First-principles data

1. [Hg(C10H12N2O8)(H2O)]²⁻ anion in water, distorted capped trigonal prismatic, singlet, ligand bound by 2 amine N and 4 carboxyl O; ligand, in any protonation state: ethylenediaminetetraacetate: ωB97M-V/SMD//B3LYP-D4 with no outer waters lowest Wiberg bond order from Hg to the ligand's carboxyl O 0.05, highest Wiberg bond order from Hg to the ligand's carboxyl O 0.14, Wiberg bond order from Hg to the ligand's amine N 0.13, Wiberg bond order from Hg to water 0.06